Simulation summary

| formula | symmetry | system | method | remark | result |
|---|---|---|---|---|---|
| TaSSe | - | sheet, +1% biaxial strain in its plane | PBE | - | mean distance to the nearest neighbour 2.533 Å; height between the outermost atoms 3.214 Å; shortest distance from Ta to its first shell of neighbours 2.487 Å; longest distance from Ta to its first shell of neighbours 2.627 Å |
| orthorhombic Cd$_4$Se$_2$STe | Pmm2 | - | HSE06@PBE | - | computed smallest direct gap 1.094 eV |
| rhombohedral PbGeTe$_2$ | R3m | - | PBE0 | - | computed smallest direct gap 1.392 eV |
| trigonal W$_4$S$_5$Se$_3$ | P3m1 | (0001) in-plane biaxial strain of -3%, no out-of-plane cell relaxation | PBE+D3(BJ) | - | computed band gap 0.46 eV |
| luzonite-type InGa$_3$As$_4$ | - | - | PBE | doubtful | shear modulus (Hill average) 24.86 GPa; Young's modulus (Hill average) 65.32 GPa; elastic constant C11 84.52 GPa; elastic constant C12 45.51 GPa; elastic constant C44 29.23 GPa; Poisson's ratio (Hill average) 0.314 |
| monoclinic PtPd$_2$NiGe$_4$ | Pm | (001) in-plane biaxial strain of -2.25%, no out-of-plane cell relaxation | PBE | - | density of states within about 0.2 eV of the Fermi level 0.331 states/eV per atom; energy relative to the unstrained cell 16.08 meV/atom; mean in-plane stress, positive in tension -7.411 GPa |
| TaNbCN | P-6 | +1.5% biaxial strain in the (11-20) plane | PW91 | - | volume 12.3 Å³/atom |
| monoclinic Al$_4$P$_3$As | Cm | - | GFN1-xTB (tight binding) | - | volume 21.4 Å³/atom |
| rhombohedral ScInGa$_2$O$_6$ | R3 | +0.8% equibiaxial strain in (0001) | PBEsol | doubtful | hole mass (harmonic mean over directions) 2.761 m_e |
| Al$_2$SeS | - | two-dimensional (2D) nanosheet | HSE06@PBE | doubtful | ionization potential 6.55 eV |
| monoclinic RbOH (rubidium hydroxide) | P2$_1$/m | - | PBE+D3(BJ) | - | volume 16.9 Å³/atom |
| rhombohedral InAlTe$_3$ | R$\bar{3}$ | - | PBEsol | - | density 6.017 g/cm³; mean distance to the nearest neighbour 2.788 Å; lattice constant a 7.177 Å; lattice constant c 19.47 Å; mean distance from the Te site to its 4 nearest neighbours 2.881 Å |
| cubic NaBaSnBiO$_6$ | F$\bar{4}$3m | - | revPBE | doubtful | density of states within about 0.2 eV of the Fermi level 0.135 states/eV per atom |
| monoclinic In$_2$GaYN$_4$ | Pm | +1% [001] uniaxial strain | TASK | - | computed smallest direct gap 1.572 eV |
| K4HgP2 | R-3m | - | PBEsol | doubtful | static dielectric constant 8.5 |
| monoclinic HfTi$_3$O$_8$ | Pm | - | GW (G0W0@PBE) | - | computed band gap 5.03 eV |